DFT results

## BaTe (space group P6₃/mmc, No. 194), at 1.5 GPa
r²SCAN results
lattice constant a: 4.814 Å
lattice constant c: 8.481 Å
density: 5.170 g/cm³
mean distance to the nearest neighbour: 3.496 Å
mean distance from the Ba site to its 6 nearest neighbours: 3.496 Å
experimental value: BaTe (Fm-3m) at ambient pressure: density = 5.13 g/cm³ (298 K)

## IrIn₂ (space group P-62m, No. 189)
PET-MAD-S 1.6 (machine-learned potential) results
shear modulus (Hill average): 26.14 GPa
Young's modulus (Hill average): 71.93 GPa
elastic constant C11: 189.1 GPa
elastic constant C12: 113.0 GPa
elastic constant C13: 109.2 GPa
elastic constant C33: 88.19 GPa

## CuSnAsTe (space group R3m)
PET-OMAD-S (machine-learned potential) results
bulk modulus: 56 GPa

## ZrAuGa (space group F-43m, No. 216)
PBEsol on HSE06 bands+SOC results
remark: doubtful
hole mobility at 300 K (mean over directions): 71.03 cm²/(V s)
hole mobility at 300 K (along the stress): 71.03 cm²/(V s)
hole mobility at 300 K (across the stress, on average): 71.03 cm²/(V s)

## TiIrCoAl (space group F-43m), on the lattice of HfIrCoAl
r²SCAN results
mean distance to the nearest neighbour: 2.680 Å
mean distance from the Ti site to its 8 nearest neighbours: 2.680 Å

## Mg3Se2Te (space group I-4m2)
PET-OMat-S+D3(BJ) (machine-learned potential) results
elastic constant C44: 17.90 GPa
Poisson's ratio (Hill average): 0.368
longitudinal speed of sound in a polycrystal: 4.189 km/s
transverse speed of sound in a polycrystal: 1.915 km/s
elastic Debye temperature: 211.4 K

## ZrNbMo (space group P3m1)
PET-OMAD-S (machine-learned potential) results
formation energy: 0.01 eV per atom

## SrCo₂As₂ (space group I4/mmm, No. 139)
HSE06 results
remark: doubtful: it relaxed to a cell whose proportions differ from the given one's by over 8%
volume: 17.5 Å³ per atom